Computed values

low-density a-InGaZnO4 (ρ = 4.75 g/cm³), Zn atom (bonded to 4 O at 1.90 to 2.10 Å), quenched, defect-free, sample ID 6
functional: DFT-r2SCAN
remark: such values missed their lab check; a learned potential made the glass
⁶⁷Zn quadrupole coupling C_Q (eQV_zz/h): 27.6 MHz
quadrupolar asymmetry: 0.46